{"formula": "a-InGaZnO4 at a low density of 5.53 g/cm³", "case": "Ga atom (bonded to 5 O; 3.77 Å from the defect) at interstitial H (charge -1; as a hydroxyl; nearest metals Zn at 2.5 Å, Zn at 2.5 Å, In at 2.6 Å, Ga at 2.7 Å and Ga at 2.9 Å)", "xc": "r2SCAN", "remark": "not checked against measurements; a learned potential made the glass; metals trap two of the electrons, and in HSE06 such forms are almost never as stable as charge +1; without the cell's charged background, about 0.2 eV higher per unit of positive charge; with the core hole its sign may differ", "Ga 1s binding energy shift in the initial-state approximation, relative to the Ga mean in the pristine film [eV]": -0.43, "initial-state Ga 1s core-level binding energy shift relative to the same atom in the defect-free structure [eV]": -0.23}